DFT results

wurtzite AlN (P6<sub>3</sub>mc), O<sub>N</sub>-B<sub>Al</sub>, charge state -1, C1 symmetry, close to Cs by RPBE at r2SCAN's lattice => mean B–N distance (defect B to 3 N neighbours) 1.659 angstrom, mean O–Al distance (defect O to 3 Al neighbours) 1.830 angstrom